Simulation summary

Calculations on HfCl4 adsorbed on a full inhibitor layer of FC6H4NH2 (bound by FC6H4NH2 → C6H5NF* + ½ H2; 2.7 per nm²), less one molecule per cell, on clean tungsten (110) surface (1.48 nm² cell) with rev-vdW-DF2//r2SCAN+rVV10 (remark: not checked against measurements) yield a molecular adsorption energy (negative if bound) of -1.63 eV.
With rev-vdW-DF2//r2SCAN+rVV10, we obtain for HfCl4 adsorbed on a full inhibitor layer of (dimethylamino)dimethyl(3,3,3-trifluoropropyl)silane (bound by SiMe2(C2H4CF3)(NMe2) + H* → SiC5H10F3* + C2H7N; 2.1 per nm²) on amorphous SiO<sub>2</sub> with 4.1 OH/nm² (1.45 nm² cell) (remark: not checked against measurements; one patch of a glass that a learned potential made; the slab has a lower form) a molecular adsorption energy (negative if bound) of -0.41 eV.